First-principles data

According to SCAN+rVV10, NiWO4 (space group P2/c) (+0.75% biaxial strain in the (010) plane) (remark: not the ground state) has a net magnetization of 0.33 μB per atom.
According to HSEsol+SOC, NbTi3C2 (space group R-3m, rhombohedral) has a DOS within ~0.4 eV of EF of 0.512 states/eV per atom.
According to r²SCAN, Ca4Cd (space group P-1) has an a-axis lattice constant of 3.847 Å, a b lattice parameter of 7.199 Å, a c of 7.201 Å, a calculated density of 2.443 g/cm^3, an average distance from each atom to its closest neighbor of 3.304 Å and an average distance between Ca and its 2 nearest neighbours of 3.306 Å.
According to r²SCAN, B5N2P2As (space group I-4m2, tetragonal) (-3% uniaxial strain along [001]) (remark: without LO-TO splitting) has a highest phonon wavenumber at q = 0 (without LO–TO splitting) of 954 cm⁻¹.
At the r2SCAN+rVV10 level, Mo2W (space group Fd-3m, cubic) shows a DOS within ~0.2 eV of EF of 1.202 states/eV per atom.
At the GFN1-xTB (tight binding) level, Ga6PAs4Sb (space group Pmm2, orthorhombic) shows a volume of 24.6 Å³/atom.
According to PBEsol, ZnMgS2 (space group Pna21, orthorhombic) (-0.5% biaxial strain in the (001) plane) has a volume of 20.7 Å³/atom.
According to HSE12, Ga2Ni3Mn (space group P-3m1, trigonal) has a calculated band-gap energy of 0.00 eV.